DFT results

Within DFT (r2SCAN), Sm2CoCrO6 (P21/m) is found to have a density of 7.70 g/cm^3 and an energy relative to the most stable decomposition products of 2 meV/atom. AgPtF₆ (#2) was studied in DFT (r2SCAN), where its density equals 6.35 g/cm^3, its energy relative to the most stable decomposition products equals -75 meV/atom and its atomization energy per atom equals 3.20 eV atom⁻¹.